Simulation summary

crystal & case & method & result \\
\hline
Pca2₁ ZrO$_{2}$ & (011) film at 0% biaxial strain & r2SCAN+rVV10 & mean Bader charge of Zr 2.69 e; mean Bader charge of O -1.35 e \\
tetragonal (P42/nmc) HfO2 with Zr on 75% of the cation sites, with the dopants filling adjacent cation planes in turn, normal to the polar phase's b axis & stress-free, Zr24Hf8O64 cell & r2SCAN+rVV10 & mean Bader charge of Zr 2.70 e; mean Bader charge of Hf 2.74 e; mean Bader charge of O -1.35 e \\
polar orthorhombic (Pca21) ZrO2 with N on 3.12% of the anion sites and compensating vacancies on 1.56% of the O sites & (001) film at +2% biaxial strain, Zr32O61N2 cell & r2SCAN+rVV10 & mean Bader charge of Zr 2.67 e; mean Bader charge of O -1.35 e; mean Bader charge of N -1.68 e \\